{"compound": "L12 FePt3", "space_group": "Pm-3m", "method": "GGA-PBEsol", "remark": "not the ground state", "electronic density of states near the Fermi level (within about 0.2 eV) [states/eV per atom]": 1.120, "spin polarization near the Fermi level [%]": -39.47, "Hill-averaged shear modulus GH [GPa]": 99.82, "Hill-averaged Young's modulus [GPa]": 265.4, "elastic modulus C11 [GPa]": 358.2, "elastic modulus C12 [GPa]": 209.7}
{"compound": "FeB-type hafnium monosilicide", "space_group": "Pnma", "system": "under biaxial strain of +2.4% in the (100) plane", "method": "GGA-PBEsol", "electronic density of states near the Fermi level (within about 0.2 eV) [states/eV per atom]": 0.229, "average of the two in-plane principal stresses (tension taken as positive) [GPa]": 6.469}
{"compound": "LaPd₂Sb₂", "space_group": "P4/nmm", "system": "under biaxial strain of -1% in the (100) plane", "method": "GGA-PBEsol", "electronic density of states near the Fermi level (within about 0.2 eV) [states/eV per atom]": 0.351, "strain-induced change in total energy [meV/atom]": 1.484, "average of the two in-plane principal stresses (tension taken as positive) [GPa]": -1.253}
{"compound": "TiVZn₆", "space_group": "P4/mmm", "system": "+1.5% uniaxial deformation along [110]", "method": "r²SCAN", "electronic density of states near the Fermi level (within about 0.2 eV) [states/eV per atom]": 0.585, "strain-induced change in total energy [meV/atom]": 1.327, "uniaxial stress σ (positive in tension) [GPa]": 2.076}